DFT results

LDA predicts that the Ba-In-Ga-Bi compound Ba₄In₃GaBi₄ [P3m1, trigonal] (remark: doubtful: it includes the strain energy of another functional's geometry) has a ΔH_mix relative to BaGaBi (P3m1) and BaInBi (P3m1) of 3.040 meV/atom.